DFT results

formula; system; method; remark; closest O···H contact, O of the molecule to H of the surface [angstrom]; closest H···O contact, H of the molecule to O of the surface [angstrom]; net Bader charge on the adsorbed molecule [e]
a-SiO2 with a surface OH coverage of 4.1 per nm²; "H2O adsorbed on a full inhibitor layer of CF3COOH (bound by CF3COOH + OH* → C2O2F3* + H2O; 3.4 per nm²), 1.45 nm² cell"; r2SCAN+rVV10; "one patch of a glass that a learned potential made; the slab has a lower form"; 1.61; 1.99; 0.05